First-principles data

- clean Si(111)-2×2 with adatoms, reaction SiH3CH3(g) → SiH3* + CH3* (dissociative adsorption; SiH3 goes to the Si rest atom and CH3 to the Si adatom) at an adatom and the nearest rest atom (bare Si and bare Si), calculated in a cell of 1.54 square nanometers: r²SCAN+rVV10 (remark: its k-points omit Γ, so the gap may be too wide) energy of the slab's highest occupied state with respect to vacuum prior to reaction -5.12 eV, slab LUMO energy relative to vacuum before the reaction step -4.34 eV
- amorphous SiO2 with 4.1 Si-CH3 per nm², etch step (*O)2Si(CH3)2 + HF(g) + NH3(g) → (*O)2SiF(CH3) + CH4(g) + NH3(g) (HF replacing CH3, with NH3 as the proton's relay), at the Si that starts bonded to O at 1.64, O at 1.65, C at 1.84 and C at 1.85 Å, whose 1.84 Å bond breaks, 1.45 nm² cell: r²SCAN+rVV10 (remark: may include the release of crowding strain; one patch of a glass that a learned potential made; one site of one small amorphous model) highest occupied eigenvalue of the reacted slab, referenced to the vacuum level, with no gas-phase products present -7.50 eV, lowest unoccupied eigenvalue of the reacted slab, referenced to the vacuum level, with no gas-phase products present -1.10 eV, change in outward dipole moment per cell after the reaction step and removal of any gaseous product, relative to the surface before the step 0.03 e Å